DFT results

crystal; case; functional; remark; result
amorphous In-Ga-Zn oxide (In:Ga:Zn = 1:4:1); "Zn atom (bonded to 5 O; 3.93 Å from the defect) at interstitial H (charge -1; as H on metal; nearest metals In at 1.9 Å, In at 2.1 Å, Ga at 2.8 Å, In at 3.0 Å and Ga at 3.0 Å)"; HSE06 on r2SCAN geometries; "such values missed their lab check; a learned potential made the glass; usually not the lowest form at this charge"; quadrupole coupling C_Q of ⁶⁷Zn -16.6 MHz
amorphous ternary oxide containing gallium and zinc in a mole ratio of 2 to 1; "Zn atom (bonded to 5 O; 3.75 Å from the defect) at interstitial H (charge -1; as H on metal; nearest metals Ga at 1.7 Å, Ga at 1.8 Å, Zn at 2.7 Å, Zn at 3.0 Å and Ga at 3.1 Å)"; LAK on r2SCAN geometries; "such values missed their lab check; a learned potential made the glass; usually not the lowest form at this charge"; quadrupole coupling C_Q of ⁶⁷Zn -12.9 MHz
amorphous indium gallium zinc oxide with an atomic ratio of In:Ga:Zn = 2:3:1; "Zn atom (bonded to 4 O; 3.07 Å from the defect) at an O vacancy holding one H (charge -1; as H on metal; the missing O was bonded to 2 In and 1 Ga; nearest metals In at 1.6 Å, Ga at 2.4 Å, In at 2.4 Å, Ga at 2.8 Å and Zn at 3.1 Å)"; HSE06 on r2SCAN geometries; "such values missed their lab check; a learned potential made the glass; metals trap two of the electrons, and in HSE06 such forms are almost never as stable as charge +1"; quadrupole coupling C_Q of ⁶⁷Zn 31.8 MHz
amorphous ternary oxide containing gallium and zinc in a mole ratio of 1 to 5; Zn atom (bonded to 4 O at 1.92 to 2.13 Å), melt-quench model no. 5, without defects; DFT (r2SCAN); "such values missed their lab check; a learned potential made the glass"; "quadrupole coupling C_Q of ⁶⁷Zn 29.1 MHz; field-gradient asymmetry η 0.64"
amorphous In-Zn oxide (In:Zn = 1:3); Zn atom (bonded to 4 O at 1.92 to 2.06 Å), defect-free, quenched sample 5; HSE06 on r2SCAN geometries; "such values missed their lab check; a learned potential made the glass"; quadrupole coupling C_Q of ⁶⁷Zn 14.9 MHz
amorphous ternary oxide containing gallium and zinc in a mole ratio of 1 to 2; "Zn atom (bonded to 4 O; 3.44 Å from the defect) at interstitial H (charge +1; as a hydroxyl; nearest metals Ga at 2.4 Å, Zn at 2.5 Å, Zn at 2.6 Å, Zn at 2.8 Å and Ga at 2.9 Å)"; HSE06 on r2SCAN geometries; "such values missed their lab check; a learned potential made the glass; includes a lasting rearrangement of the glass"; quadrupole coupling C_Q of ⁶⁷Zn 45.4 MHz
amorphous In-Zn oxide (In:Zn = 1:5); "Zn atom (neighbours O at 1.94, 1.97 and 2.01 Å; H at 1.63 Å; nearest metal Zn at 2.86 Å; 1.63 Å from the defect) at an O vacancy holding two H (charge 0; as two H on metals; the missing O was bonded to 2 In and 2 Zn; nearest metals Zn at 2.1 Å, Zn at 2.1 Å, In at 2.2 Å, In at 2.8 Å and Zn at 3.2 Å)"; DFT (r2SCAN); "such values missed their lab check; a learned potential made the glass; the sign means little, as η is near 1"; "quadrupole coupling C_Q of ⁶⁷Zn -9.1 MHz; field-gradient asymmetry η 0.95"
amorphous indium gallium zinc oxide with an atomic ratio of In:Ga:Zn = 3:1:1; "Zn atom (neighbours O at 1.94, 2.00, 2.15 and 2.17 Å; H at 1.68 Å; nearest metal In at 2.88 Å; 1.45 Å from the defect) at an O vacancy holding one H (charge +1; as H on metal; the missing O was bonded to 2 In and 2 Zn; nearest metals Zn at 1.5 Å, In at 2.2 Å, In at 2.3 Å, Zn at 2.3 Å and Zn at 3.4 Å)"; LAK on r2SCAN geometries; "such values missed their lab check; a learned potential made the glass"; "quadrupole coupling C_Q of ⁶⁷Zn -13.0 MHz; field-gradient asymmetry η 0.71"
amorphous ternary oxide containing gallium and zinc in a mole ratio of 5 to 1; "Zn atom (bonded to 4 O; to 5 O without the defect; 2.92 Å from the defect) at interstitial H (charge +1; as a hydroxyl; nearest metals Ga at 2.3 Å, Ga at 2.8 Å, Ga at 2.9 Å, Zn at 2.9 Å and Ga at 3.1 Å)"; LAK on r2SCAN geometries; "such values missed their lab check; a learned potential made the glass"; quadrupole coupling C_Q of ⁶⁷Zn 27.1 MHz
amorphous indium gallium zinc oxide with an atomic ratio of In:Ga:Zn = 1:3:6; "Zn atom (bonded to 4 O; 3.18 Å from the defect) at interstitial H (charge -1; as a hydroxyl; nearest metals Zn at 2.5 Å, Ga at 2.5 Å, Zn at 2.5 Å, Ga at 2.7 Å and Zn at 3.0 Å)"; HSE06 on r2SCAN geometries; "such values missed their lab check; a learned potential made the glass; metals trap two of the electrons, and in HSE06 such forms are almost never as stable as charge +1; includes a lasting rearrangement of the glass"; quadrupole coupling C_Q of ⁶⁷Zn 34.7 MHz
amorphous ternary oxide containing indium and zinc in a mole ratio of 1 to 2; "Zn atom (bonded to 4 O; 3.23 Å from the defect) at an O vacancy with one H 2.9 Å away (charge -1; as H on metal; the missing O was bonded to 4 Zn; the metals nearest to the vacant site are Zn at 1.5 Å, Zn at 1.6 Å, Zn at 1.8 Å, Zn at 2.3 Å and Zn at 3.2 Å)"; LAK on r2SCAN geometries; "such values missed their lab check; a learned potential made the glass; it may ionize in a larger cell; metals trap two of the electrons, and in HSE06 such forms are almost never as stable as charge +1"; quadrupole coupling C_Q of ⁶⁷Zn 36.0 MHz
amorphous ternary oxide containing indium and zinc in a mole ratio of 2 to 1; "Zn atom (bonded to 4 O; 3.09 Å from the defect) at an O vacancy (charge 0; the missing O was bonded to 3 In; nearest metals In at 1.9 Å, In at 2.0 Å, In at 2.5 Å, Zn at 3.0 Å and Zn at 3.1 Å)"; HSE06 on r2SCAN geometries; "such values missed their lab check; a learned potential made the glass"; quadrupole coupling C_Q of ⁶⁷Zn 26.6 MHz
amorphous indium gallium zinc oxide with an atomic ratio of In:Ga:Zn = 1:2:1; "Zn atom (bonded to 4 O; 2.87 Å from the defect) at interstitial H (charge -1; as a hydroxyl; nearest metals Zn at 2.5 Å, Ga at 2.5 Å, Ga at 2.6 Å, Zn at 2.9 Å and Ga at 3.1 Å)"; DFT (r2SCAN); "such values missed their lab check; a learned potential made the glass; it may ionize in a larger cell; metals trap two of the electrons, and in HSE06 such forms are almost never as stable as charge +1; includes a lasting rearrangement of the glass"; "quadrupole coupling C_Q of ⁶⁷Zn -9.7 MHz; field-gradient asymmetry η 0.66"
amorphous indium gallium zinc oxide with an atomic ratio of In:Ga:Zn = 2:1:3; "Zn atom (bonded to 4 O; 3.72 Å from the defect) at interstitial H (charge -1; as a hydroxyl; nearest metals Zn at 2.1 Å, Zn at 2.3 Å, Zn at 2.4 Å, In at 2.5 Å and In at 2.7 Å)"; LAK on r2SCAN geometries; "such values missed their lab check; a learned potential made the glass; the structure isn't a minimum in HSE06; metals trap two of the electrons, and in HSE06 such forms are almost never as stable as charge +1; includes a lasting rearrangement of the glass"; quadrupole coupling C_Q of ⁶⁷Zn 16.0 MHz
amorphous indium gallium zinc oxide with an atomic ratio of In:Ga:Zn = 1:1:2; "Zn atom (bonded to 4 O; 3.51 Å from the defect) at an O vacancy (charge 0; the missing O was bonded to 1 Ga and 3 Zn; nearest metals Ga at 1.4 Å, Zn at 1.7 Å, Zn at 1.7 Å, Zn at 2.3 Å and Zn at 3.3 Å)"; HSE06 on r2SCAN geometries; "such values missed their lab check; a learned potential made the glass"; quadrupole coupling C_Q of ⁶⁷Zn 19.8 MHz
amorphous ternary oxide containing gallium and zinc in a mole ratio of 1 to 1; "Zn atom (bonded to 4 O; 3.76 Å from the defect) at interstitial H (charge -1; as H on metal; nearest metals Zn at 1.6 Å, Zn at 2.0 Å, Zn at 3.2 Å, Ga at 3.2 Å and Zn at 3.5 Å)"; LAK on r2SCAN geometries; "such values missed their lab check; a learned potential made the glass; usually not the lowest form at this charge"; quadrupole coupling C_Q of ⁶⁷Zn 20.9 MHz
amorphous indium gallium zinc oxide with an atomic ratio of In:Ga:Zn = 2:1:1; "Zn atom (neighbours O at 1.94, 2.06 and 2.13 Å; H at 1.61 Å; nearest metal Zn at 2.83 Å; 1.61 Å from the defect) at an O vacancy with one H 2.1 Å away (charge -1; as H on metal; the missing O was bonded to 2 Ga and 1 Zn; the metals nearest to the vacant site are Ga at 1.6 Å, Zn at 1.9 Å, Ga at 1.9 Å, Ga at 2.7 Å and Zn at 3.4 Å)"; DFT (r2SCAN); "such values missed their lab check; a learned potential made the glass; it may ionize in a larger cell; metals trap two of the electrons, and in HSE06 such forms are almost never as stable as charge +1; the sign means little, as η is near 1"; "quadrupole coupling C_Q of ⁶⁷Zn -33.2 MHz; field-gradient asymmetry η 0.93"
amorphous indium gallium zinc oxide with an atomic ratio of In:Ga:Zn = 1:1:4; Zn atom (bonded to 5 O at 1.91 to 2.46 Å), melt-quench model no. 6, without defects; HSE06 on r2SCAN geometries; "such values missed their lab check; a learned potential made the glass"; quadrupole coupling C_Q of ⁶⁷Zn 21.3 MHz
amorphous ternary oxide containing indium and zinc in a mole ratio of 1 to 1; "Zn atom (bonded to 4 O; 3.29 Å from the defect) at interstitial H (charge +1; as a hydroxyl; nearest metals Zn at 2.5 Å, Zn at 2.5 Å, Zn at 2.5 Å, In at 2.7 Å and In at 2.8 Å)"; LAK on r2SCAN geometries; "such values missed their lab check; a learned potential made the glass; includes a lasting rearrangement of the glass"; quadrupole coupling C_Q of ⁶⁷Zn 21.1 MHz
a-InGaZnO4 at a low density of 5.53 g/cm³; "Zn atom (bonded to 4 O; 3.25 Å from the defect) at an O vacancy holding two H (charge 0; as two H on metals; the missing O was bonded to 3 In and 1 Ga; nearest metals Ga at 1.9 Å, In at 2.3 Å, In at 2.4 Å, In at 2.8 Å and Zn at 3.3 Å)"; HSE06 on r2SCAN geometries; "such values missed their lab check; a learned potential made the glass; includes a lasting rearrangement of the glass"; quadrupole coupling C_Q of ⁶⁷Zn 23.3 MHz
amorphous In-Ga-Zn oxide (In:Ga:Zn = 2:1:2); "Zn atom (bonded to 4 O and 1 H; to 5 O without the defect; 1.86 Å from the defect) at an O vacancy holding one H (charge +1; as H on metal; the missing O was bonded to 2 Ga and 1 Zn; nearest metals Ga at 1.7 Å, Zn at 2.1 Å, Ga at 2.8 Å, Zn at 2.9 Å and In at 3.4 Å)"; DFT (r2SCAN); "such values missed their lab check; a learned potential made the glass; includes a lasting rearrangement of the glass"; "quadrupole coupling C_Q of ⁶⁷Zn 12.3 MHz; field-gradient asymmetry η 0.64"